Simulation summary

a learned potential (on structures that it relaxed and DFT didn't) predicts that NaSnP in R3m (ion: Na, by: vacancy, directions: 1) has a migration barrier for Na by vacancies, by a learned potential of 0.34 eV.

a learned potential (on structures that it relaxed and DFT didn't) gives NaGaS2 in I4/mcm (ion: Na, by: vacancy, directions: 1) a migration barrier for Na by vacancies, by a learned potential of 0.01 eV.